Calculated properties

clean m-HfO₂(001), surface Hf atom (bonded to 5 O, and to 2 Cl of the adsorbate; 0.7 Å below the adsorbate-free surface's top heavy atom) beside reacted TiCl4 (split into Cl3Ti (on Hf and O) and Cl (on Hf)), surface coverage 0.95 nm⁻²; HSE06 ΔSCF on r2SCAN+rVV10 geometries (remark: its lab check passed, but had no case like this; the surface is metastable, as it has a lower form; other products may be lower; less sure for a transition metal in a compound); Hf 4f7/2 relative binding energy (substrate line set to zero): 0.09 eV
low-cristobalite SiO₂ (101) facet terminated by single silanols at 4.9/nm², Hf atom (in Cl2HHf; bonded to H and 2 Cl, and to 2 O of the surface) of the adsorbed product of the step O-HfCl3* + H2 → O-HfHCl2* + HCl (earlier: HfCl4 binds at O-H and loses Cl as HCl), surface coverage 0.61 nm⁻²; r2SCAN ΔSCF on r2SCAN+rVV10 geometries (remark: not checked against measurements; the product may have lower forms; less sure for a transition metal in a compound); Hf 4f7/2 binding energy shift relative to Hf bonded to 4 Cl in gas-phase HfCl₄: -1.49 eV; initial-state Hf 4f7/2 chemical shift referenced to Hf bonded to 4 Cl atoms in the free HfCl₄ molecule: -0.95 eV; screening term in ΔEB(Hf 4f7/2) relative to Hf bound to 4 Cl in HfCl₄(g): -0.54 eV
amorphous InGaZnO₄ surface at a coverage of 6.9 OH per nm², Hf atom (in Cl3Hf; bonded to 3 Cl, and to 2 O of the surface) of the adsorbed product of the step O-H* + HfCl4 → O-HfCl3* + HCl, surface coverage 0.86 nm⁻²; HSE06 ΔSCF on r2SCAN+rVV10 geometries (remark: not checked against measurements; one small patch, and a learned potential made the glass; the surface is metastable, as it has a lower form; the product may have lower forms; less sure for a transition metal in a compound); Hf 4f7/2 binding energy shift relative to Hf bonded to 4 Cl in gas-phase HfCl₄: -2.20 eV